DFT results

formula & system & theory & remark & result \\
\hline
gas-phase bond fission of BH(NH3) yielding B(NH3) + H & - & r2SCAN-D4//ωB97X-D3(BJ) & not checked against measurements; a ground state's spin is unsure & bond dissociation energy (BDE) at 0 K 3.69 eV \\
a-InGaO (In:Ga = 1:1) & O atom (neighbours Ga at 1.89 Å (which has 4 O), Ga at 1.92 Å (5 O), Ga at 2.08 Å (5 O), In at 2.30 Å (6 O); 2.45 Å from the defect) at an O vacancy holding two H (charge 0; as two H on metals; the missing O was bonded to 1 In and 2 Ga; nearest metals Ga at 1.9 Å, Ga at 2.0 Å, In at 2.2 Å, In at 3.2 Å and Ga at 3.2 Å) & DFT-r2SCAN & such values missed their lab check; a learned potential made the glass; the sign means little, as η is near 1 & ¹⁷O quadrupole coupling constant (C_Q) -2.95 MHz; EFG asymmetry parameter η 0.91 \\
amorphous multicomponent oxide with In, Ga and Zn cations in a mole ratio of 3:1:1 & Ga atom (bonded to 4 O; 3.99 Å from the defect) at an O vacancy (charge +2; the missing O was bonded to 1 In and 3 Zn; nearest metals Zn at 2.2 Å, Zn at 2.6 Å, In at 2.7 Å, Zn at 2.7 Å and Zn at 3.3 Å) & HSE06 on r2SCAN geometries & such values missed their lab check; a learned potential made the glass & C_Q (e²qQ/h) of ⁷¹Ga -19.8 MHz \\
W(110) with adsorbed WO2 & - & RPBE//rev-vdW-DF2 & the same calculation in rev-vdW-DF2 missed its lab check on binding energies & Gibbs adsorption energy within the harmonic approximation at 200 °C and 10 Pa -3.93 eV; Gibbs adsorption energy within the harmonic approximation at 300 °C and 10 Pa -3.65 eV; Gibbs adsorption energy within the harmonic approximation at 400 °C and 10 Pa -3.37 eV \\